Computed values

[hybrid DFT (HSE06)] PdNb2 [Fmmm, orthorhombic], under biaxial strain of -0.5% in the (100) plane: density of states within about 0.2 eV of the Fermi level = 0.546 states/eV per atom, mean Fermi velocity = 6.218 10⁵ m/s, energy relative to the unstrained cell = 0.353 meV/atom, mean in-plane stress, positive in tension = -0.753 GPa
[HSEsol] Zn4AgIrSi2 [P-6m2, hexagonal], lattice fixed to that of IrRhZn4Si2: density of states within about 0.2 eV of the Fermi level = 0.181 states/eV per atom